DFT results

Calculations on a 2D form of SbI2 with r2SCAN meta-GGA yield a formation energy per atom of 0.03 eV/atom.
Calculations on tetragonal Ca2TiSnO6 (space group P4/mmm, no. 123) with r2SCAN meta-GGA yield an atomic volume of 12.3 Å^3/atom.